Simulation summary

According to HSE, B5C2 (Aea2) has a calculated direct band gap of 4.18 eV. At the r2SCAN+U fit to orders level, BaFe2O4 (Cmc21) (transition: Néel) shows a mean-field Néel temperature T_N from energy mapping of 1280 K, a θ_CW (fit to energies of magnetic configurations) of -1296 K, a magnon bandwidth from energy mapping of 133 meV and a magnon speed from a fit to the energies of magnetic configurations of 37.0 km/s. At the r2SCAN+rVV10 level, Ge2Se3 (P-31m) (NM calculation) shows a ρ of 4.59 g/cm³ and a cohesive energy of 3.51 eV per atom. According to r2SCAN+U, CuFe3O6 (Ia-3) has a volume per atom of 10.3 Å³ per atom. At the r²SCAN level, the (112) surface plane of V6ZnIn (P4/mmm) shows an electron work function of 4.49 eV. According to r²SCAN, WCuSi2 (C2/m) has a volume per atom of 12.9 Å³ per atom. At the r²SCAN level, InThMo2N5 (P4/nmm) shows a ρ of 8.61 g/cm³, an E_hull (compound itself excluded from the hull) of 314 meV per atom, a cohesive energy of 5.39 eV per atom and a D(E_F) of 0.29 per eV per atom. At the r²SCAN level, CdGa2Sb2Te (Imm2) shows a volume per atom of 30.8 Å³ per atom. According to r2SCAN+rVV10, FeBSe3 (C2/m) has a calculated direct band gap of 0.14 eV. At the HSE level, AgZn2(PO4)2 (I4cm) shows a calculated direct band gap of 2.29 eV. At the r²SCAN level, Fe2CoNi3B3 (Fmmm) (remark: the magnetic order is undecided) shows a magnetic moment per atom of 0.71 μ_B/atom. At the r2SCAN+U level, Co4Fe8V3O18(PO4)3 (C2) shows a volume per atom of 11.6 Å³ per atom. At the r2SCAN+U level, Ti2NbO5 (C2) shows an E_f of -3.01 eV per atom. According to r²SCAN, YSc3Fe6Si2 (P3m1) has a ρ of 5.66 g/cm³, an E_hull (compound itself excluded from the hull) of 37 meV per atom, a cohesive energy of 4.84 eV per atom and a D(E_F) of 0.16 per eV per atom. At the r²SCAN level, the (221) surface plane of CaNi4Ga2 (P42/mnm) (NM calculation) shows a specific surface energy of 1.44 J m-2. According to r2SCAN+rVV10, Rb2PtC2 (P-3m1) has a ρ of 5.05 g/cm³ and a cohesive energy of 4.77 eV per atom.